DFT results

MgBaSi (Pnma) was studied in AK13, where its computed widest DOS gap near the Fermi level E_F equals 0.673 eV and its computed highest occupied to lowest unoccupied eigenvalue gap equals 0.673 eV.
Within PET-MAD-S 1.6 (machine-learned potential), Pt5Rh (P4/mmm) is found to have an elastic constant C44 of 48.64 GPa, a ν (Hill average) of 0.399, an aggregate compressional wave velocity V_P of 3.799 km/s, a S-wave velocity of the polycrystalline material of 1.555 km/s and a Debye temperature from elastic constants of 211.9 K.
The (110) surface of Hg2SSe (I-42d) (12.7 Å film) was studied in DFT-r2SCAN, where its E_vac − E_VBM equals 5.6 eV.
Within DFT-r2SCAN, MoNbTa2Te8 (Imm2) (remark: doubtful: it includes the strain energy of another functional's geometry) is found to have a formation energy from the elements of -0.4 eV per atom.
A neutral Al vacancy (site 4 of 6) in CoAl11 (P-3m1) (48-atom cell) was studied in DFT-r2SCAN (remark: doubtful), where its total spin moment per cell equals 3.653 μB.
Zr5NbC5 (C2/m) was studied in DFT-PBEsol, where its lowest optical-branch frequency at the BZ center (negative for an imaginary mode) equals 167.3 cm-1.
Within r2SCAN+D3(BJ)-ATM+SOC, the (001) surface of BiSrBS4 (C2/m) (14.6 Å thick film) is found to have an E_vac − E_VBM of 6.0 eV.
Within DFT-PBEsol, a neutral Ru vacancy defect (13-fold site) in Ru3NbGe2 (P4/mmm) (24 atoms per supercell, pure elements as reference) is found to have a ΔE_f of 1.7 eV.